Re2H [P-3m1]
functional: GGA-PBE
net magnetization: 0.0 Bohr magnetons per atom

LuSbO4 [Cmc2_1]
functional: r²SCAN
net magnetization: 0.0 Bohr magnetons per atom

V2WB2P2 [P6_3/mmc]
functional: r²SCAN
net magnetization: 0.0 Bohr magnetons per atom

Li3CuMn2Te4 [P-42m]
functional: r²SCAN
net magnetization: 0.0 Bohr magnetons per atom

Rb2Ni3Se4 [Fddd]
functional: r²SCAN
net magnetization: 0.0 Bohr magnetons per atom

tetragonal Pt2MnGa
functional: r²SCAN
net magnetization: 1.1 Bohr magnetons per atom

Y2MnCrO6 [P2_1/c]
functional: r2SCAN+U
net magnetization: 0.0 Bohr magnetons per atom

CoPt2Zn [I4/mmm]
functional: GGA-PBE
net magnetization: 0.6 Bohr magnetons per atom

Ni3In2Ga [P6/mmm]
functional: r²SCAN
net magnetization: 0.0 Bohr magnetons per atom

Cs3AgAu2Sb2 [C2/m]
functional: HSE06
net magnetization: 0.0 Bohr magnetons per atom

Ti3Fe3Si2B [P-62m]
functional: GGA-PBE
net magnetization: 0.0 Bohr magnetons per atom

MgFe2TeCl4 [C2]
functional: r2SCAN+U+rVV10
net magnetization: 0.0 Bohr magnetons per atom

rutile SnO2
functional: r2SCAN+rVV10
net magnetization: 0.0 Bohr magnetons per atom

RbS [Pbam]
functional: r2SCAN+rVV10
net magnetization: 0.0 Bohr magnetons per atom

rhombohedral CoZrF6 [R-3]
functional: r²SCAN
net magnetization: 0.4 Bohr magnetons per atom

RbKAgAs [Ama2]
functional: r2SCAN+rVV10
net magnetization: 0.0 Bohr magnetons per atom